{"formula": "(112) orthorhombic CoTa3B3 surface", "sg": "#63", "xc": "r2SCAN", "surface energy per unit area [J m⁻²]": 3.74}
{"formula": "monoclinic VTiNaN3", "sg": "#7", "xc": "r2SCAN", "average volume per atom [Å³ per atom]": 10.4}
{"formula": "Pt2ScInTe5", "sg": "C2/m", "case": "no spin", "xc": "r2SCAN+rVV10", "ΔEf [eV atom⁻¹]": -0.71}
{"formula": "(111) cubic Cu6CaO8 surface", "sg": "#225", "xc": "r2SCAN", "surface energy per unit area [J m⁻²]": 0.67}
{"formula": "monoclinic ZrMg2O4", "sg": "#13", "xc": "r2SCAN", "total magnetic moment per atom [μB per atom]": 0.00}
{"formula": "orthorhombic Fe5LiO4F8", "sg": "#65", "xc": "r2SCAN+U", "total magnetic moment per atom [μB per atom]": 0.00}
{"formula": "orthorhombic TiCrPt2O6", "sg": "#65", "xc": "r2SCAN+U", "average volume per atom [Å³ per atom]": 11.3}
{"formula": "monoclinic Al2GaCuO5", "sg": "#11", "xc": "r2SCAN", "theoretical density [g/cm3]": 4.97, "energy above the convex hull of competing phases [meV per atom]": 17, "cohesive energy per atom [eV atom⁻¹]": 5.62}